{"compound": "ClInK6Te4", "space_group": "P6_3mc", "method": "r2SCAN+rVV10 shifted to the HSE06 gap", "long-wavelength refractive index": 2.08, "high-frequency dielectric constant": 4.31, "RI at 589 nm": 2.21, "birefringence in the long-wavelength limit": 0.005, "birefringence at a wavelength of 589 nm": 0.011, "Abbe's number": 9.7}
{"compound": "bromine monochloride (BrCl)", "space_group": "Cmcm", "method": "r2SCAN+rVV10 shifted to the HSE06 gap", "long-wavelength refractive index": 2.29, "high-frequency dielectric constant": 5.24, "RI at 589 nm": 2.46, "birefringence in the long-wavelength limit": 1.209, "birefringence at a wavelength of 589 nm": 1.467, "Abbe's number": 9.5}
{"compound": "CaHSbZn", "space_group": "P3m1", "method": "r2SCAN shifted to the HSE06 gap", "long-wavelength refractive index": 3.12, "high-frequency dielectric constant": 9.75, "RI at 589 nm": 3.64, "birefringence in the long-wavelength limit": 0.314, "birefringence at a wavelength of 589 nm": 0.508, "threshold energy for direct absorption of 1 per micrometer [eV]": 2.52}
{"compound": "Br7Fe2H2", "space_group": "P1", "method": "r2SCAN+U+rVV10 shifted to the HSE06 gap", "long-wavelength refractive index": 1.94, "high-frequency dielectric constant": 3.78, "RI at 589 nm": 2.07, "birefringence in the long-wavelength limit": 0.247, "birefringence at a wavelength of 589 nm": 0.302, "threshold energy for direct absorption of 1 per micrometer [eV]": 2.54}
{"compound": "BaSrTeSe", "space_group": "R3m", "method": "r2SCAN+rVV10 shifted to the HSE06 gap", "long-wavelength refractive index": 2.27, "high-frequency dielectric constant": 5.16, "RI at 589 nm": 2.43, "birefringence in the long-wavelength limit": 0.009, "birefringence at a wavelength of 589 nm": 0.008, "threshold energy for direct absorption of 1 per micrometer [eV]": 2.96}
{"compound": "Ag4ClF3", "space_group": "Pmmn", "method": "r2SCAN shifted to the HSE06 gap", "long-wavelength refractive index": 1.97, "high-frequency dielectric constant": 3.90, "RI at 589 nm": 2.04, "birefringence in the long-wavelength limit": 0.010, "birefringence at a wavelength of 589 nm": 0.010, "threshold energy for direct absorption of 1 per micrometer [eV]": 3.45}
{"compound": "Cu2O10P2U", "space_group": "C2/m", "method": "r2SCAN shifted to the HSE06 gap", "long-wavelength refractive index": 1.79, "high-frequency dielectric constant": 3.22, "RI at 589 nm": 1.83, "birefringence in the long-wavelength limit": 0.119, "birefringence at a wavelength of 589 nm": 0.125, "Abbe's number": 29}
{"compound": "K3NpO4(OH)2", "space_group": "Pccn", "method": "r2SCAN shifted to the HSE06 gap", "long-wavelength refractive index": 1.74, "high-frequency dielectric constant": 3.04, "RI at 589 nm": 1.78, "birefringence in the long-wavelength limit": 0.098, "birefringence at a wavelength of 589 nm": 0.104, "Abbe's number": 29}
{"compound": "Bi2Se9Sn6", "space_group": "Cmcm", "method": "r2SCAN+rVV10 shifted to the HSE06 gap", "long-wavelength refractive index": 5.25, "high-frequency dielectric constant": 27.5, "RI at 589 nm": 4.42, "birefringence in the long-wavelength limit": 1.015, "birefringence at a wavelength of 589 nm": 0.811, "threshold energy for direct absorption of 1 per micrometer [eV]": 0.45}
{"compound": "Ag2Ca3F8", "space_group": "P2/m", "method": "r2SCAN shifted to the HSE06 gap", "long-wavelength refractive index": 1.46, "high-frequency dielectric constant": 2.15, "RI at 589 nm": 1.48, "birefringence in the long-wavelength limit": 0.020, "birefringence at a wavelength of 589 nm": 0.022, "Abbe's number": 51}
{"compound": "lead-zinc melilite (O7Pb2Si2Zn)", "method": "r2SCAN shifted to the HSE06 gap", "long-wavelength refractive index": 1.92, "high-frequency dielectric constant": 3.67, "RI at 589 nm": 1.96, "birefringence in the long-wavelength limit": 0.029, "birefringence at a wavelength of 589 nm": 0.031, "Abbe's number": 32}
{"compound": "ordered Hg0.5Zn0.5NiF4", "space_group": "Cmmm", "method": "r2SCAN+U shifted to the HSE06 gap", "long-wavelength refractive index": 1.59, "high-frequency dielectric constant": 2.53, "RI at 589 nm": 1.61, "birefringence in the long-wavelength limit": 0.028, "birefringence at a wavelength of 589 nm": 0.029, "Abbe's number": 49}